Simulation summary

Q: What does hybrid DFT (HSE06) give for KLi3Se2 (P-3m1)?
A: The computed energy gap is 3.95 eV.

Task: estimate the DFT (r2SCAN) result for Cs2CaSiO4 (Cmc21).
Answer: computed energy gap 3.94 eV

Task: estimate the r²SCAN+rVV10 result for Fe2ScP (Fm-3m).
Answer: computed energy gap 0.68 eV

Q: What does DFT (r2SCAN) give for Ir2CuTe4 (P2/m)?
A: The computed energy gap is 0.00 eV.

Q: What does hybrid DFT (HSE06) give for Au3Cs3Sb2 (R-3m)?
A: The computed energy gap is 1.78 eV.

Task: estimate the r²SCAN+rVV10 result for ZrNI (zirconium nitride iodide) (I-4m2).
Answer: computed energy gap 1.59 eV

Q: What does hybrid DFT (HSE06) give for Li3SbS4 (Pmn21)?
A: The computed energy gap is 3.34 eV.

Q: What does DD-r²SCANH with spin-orbit coupling give for Cd2SiS4 (I-42m)?
A: The computed energy gap is 3.98 eV.

Q: What does hybrid DFT (HSE06) give for V2Tl2Cs2O7 (P-3m1)?
A: The computed energy gap is 3.47 eV.

Q: What does hybrid DFT (HSE06) give for cubic sodium selenoantimonate?
A: The computed energy gap is 1.99 eV.

Q: What does r²SCAN+D4 give for SbCO2I3 (R32)?
A: The computed energy gap is 0.00 eV.

Q: What does hybrid DFT (HSE06) give for NbZnCsTe4 (I-4)?
A: The computed energy gap is 1.74 eV.

Task: estimate the hybrid DFT (HSE06) result for Ba3P4 (Fdd2).
Answer: computed energy gap 1.09 eV

Task: estimate the hybrid DFT (HSE06) result for delafossite AgLuO2 (R-3m).
Answer: computed energy gap 3.50 eV

Task: estimate the GW (G₀W₀@r²SCAN) result for TlF (thallium(I) fluoride) (P4/nmm) (start: r²SCAN).
Answer: computed energy gap 4.57 eV

Task: estimate the DFT (PBEsol) result for BaB2C5 (C2).
Answer: computed energy gap 0.44 eV

Q: What does hybrid DFT (HSE06) give for PaO5I (P21)?
A: The computed energy gap is 4.24 eV.

Task: estimate the DFT (r2SCAN) result for KCO5N (Cm).
Answer: computed energy gap 3.82 eV

Q: What does GW (G₀W₀@r²SCAN) give for KNa(IO3)2 (Pc) (start: r²SCAN)?
A: The computed energy gap is 5.39 eV.

Task: estimate the hybrid DFT (HSE06) result for In4Rb2O7 (P-31m).
Answer: computed energy gap 3.07 eV

Task: estimate the hybrid DFT (HSE06) result for AgNdPo2 (P212121) (remark: 4f levels left out).
Answer: computed energy gap 1.11 eV

Q: What does r²SCAN+U give for FeNi5Li3O9 (C2/m)?
A: The computed energy gap is 0.00 eV.

Task: estimate the DFT (r2SCAN) result for Li5H (R-3m).
Answer: computed energy gap 0.00 eV

When ZnLi2GeS4 (α, orthorhombic) is measured, the band gap is 4.07 eV.
Q: What does G0W0 with spin-orbit coupling give for ZnLi2GeS4 (Pmn21)?
A: The computed energy gap is 4.08 eV.